Computed values

[binary-encounter-Bethe (BEB) theory on G0W0 levels//ωB97X-D3(BJ)] gaseous P(NEt2)2(OH), name: bis(diethylamino)(hydroxy)phosphine (remark: this method missed its lab check): peak electron-impact total ionization cross section (TICS) = 34.7 Å²
[binary-encounter-Bethe (BEB) theory on Hartree-Fock orbitals with an ωB97M-V threshold] gaseous IBr, name: iodine monobromide (remark: this method missed its lab check): peak electron-impact total ionization cross section (TICS) = 9.35 Å²
[binary-encounter-Bethe (BEB) theory on Hartree-Fock orbitals with an ωB97M-V threshold] gaseous BFCl2, name: dichlorofluoroborane (remark: this method missed its lab check): peak electron-impact total ionization cross section (TICS) = 8.05 Å²
[binary-encounter-Bethe (BEB) theory on G0W0 levels//ωB97X-D3(BJ)] gaseous CoMe2, name: dimethylcobalt (remark: not checked against measurements): peak electron-impact total ionization cross section (TICS) = 10.2 Å², energy of the electron-impact ionisation cross-section maximum = 84 eV